First-principles data

At the DFT-PBEsol level, Ba2 O6 Sn1 Zr1 (P4/mmm) (+1.5% biaxial strain in the (100) plane) shows a lowest Γ-point phonon frequency excluding acoustic modes (imaginary reported as negative) of 81.99 cm-1 and an average high-frequency dielectric constant of 4.832.